Ge-for-Zr substitution in amorphous Ni50Zr50, sample mean, one value per site
functional: PBEsol on r²SCAN geometries
remark: not checked against measurements; a learned potential made the glass; some hops differ from the host atom's; only 1 site gave a value; sites were chosen for an easy hop of the host's atom
binding energy to a neighbouring Zr vacancy (positive if they attract): 0.06 eV